SnZrS2Te2, 2D sheet, biaxial strain ε∥ = +1.5%
functional: GGA-PBE
nearest-neighbor distance averaged over all atoms: 2.692 Å
thickness between the outermost atoms: 3.273 Å
minimum first-shell distance around S: 2.505 Å
first-shell S bond distance (max.): 2.849 Å

K4AsF (space group R-3m), fixed Rb4AsF cell
functional: GGA-PBEsol
nearest-neighbor distance averaged over all atoms: 2.858 Å
K-site bond distance averaged over the first neighbor shell: 3.419 Å

In3GaTe4, sheet, on the lattice of In3GaSe4
functional: GGA-PBE
nearest-neighbor distance averaged over all atoms: 2.718 Å
thickness between the outermost atoms: 5.948 Å
Te-site bond length averaged over the 3 nearest neighbours: 2.773 Å

MnCd2ZnO4 (space group P3m1), fixed MgCd2ZnO4 cell
functional: GGA-PBEsol
nearest-neighbor distance averaged over all atoms: 2.036 Å
Mn-site bond length averaged over the 4 nearest neighbours: 2.009 Å

B4N3P (space group Cm), +3.6% shear strain between [010] and [100]
functional: r2SCAN meta-GGA
nearest-neighbor distance averaged over all atoms: 1.623 Å
minimum first-shell distance around B: 1.580 Å
first-shell B bond distance (max.): 1.797 Å

Cd5HgS3Te3 (space group P3m1), +2% equibiaxial strain in (11-20), other strain components zero
functional: r2SCAN meta-GGA
nearest-neighbor distance averaged over all atoms: 2.657 Å
minimum first-shell distance around S: 2.569 Å
first-shell S bond distance (max.): 2.701 Å

LiBiTi2O6 (space group P4/mmm), fixed LiBiHf2O6 cell
functional: GGA-PBE
nearest-neighbor distance averaged over all atoms: 2.209 Å
Ti-site bond length averaged over the 6 nearest neighbours: 2.061 Å

Y4PSe3 (space group Pm-3m), fixed Y4PTe3 cell
functional: GGA-PBE
nearest-neighbor distance averaged over all atoms: 3.027 Å
Se-site bond length averaged over the 6 nearest neighbours: 3.027 Å

In5PAs4 (space group I-4m2), +3% uniaxial strain along [110], other dimensions held
functional: r2SCAN meta-GGA
nearest-neighbor distance averaged over all atoms: 2.649 Å
minimum first-shell distance around As: 2.664 Å
first-shell As bond distance (max.): 2.667 Å

TiIn3O6 (space group R3), uniaxial [11-20] strain of +3.6%, laterally clamped
functional: GGA-PBEsol
nearest-neighbor distance averaged over all atoms: 2.066 Å
minimum first-shell distance around In: 2.147 Å
first-shell In bond distance (max.): 2.439 Å

NaLaSn2O6 (space group Fm-3m)
functional: GGA-PBE
remark: doubtful
nearest-neighbor distance averaged over all atoms: 2.207 Å
lattice parameter along the a axis: 8.153 Å
Sn-site bond length averaged over the 6 nearest neighbours: 2.038 Å

Mg5HgSTe2Se3 (space group Cm), +2.4% biaxial strain in the (100) plane, other dimensions held
functional: GGA-PBEsol
nearest-neighbor distance averaged over all atoms: 2.623 Å
minimum first-shell distance around S: 2.527 Å
first-shell S bond distance (max.): 2.566 Å